Calculated properties

Calculations on Mg2Y4Ge3Sb (space group #38) with GGA-PBEsol yield a mean distance from Sb to its nearest neighbour of 2.689 Å.

With GGA-PBE, we obtain for K8Sb5P (space group #8) a mean distance from Sb to its nearest neighbour of 2.767 Å and a mean distance from P to its nearest neighbour of 2.498 Å.

Calculations on Mg2Y4GeSb3 (space group #38) with GGA-PBEsol yield a mean distance from Sb to its nearest neighbour of 2.935 Å.